Li4SrS2Br2 (space group P4/mmm, tetragonal) by PBE+D3(BJ) -> theoretical band gap 2.63 eV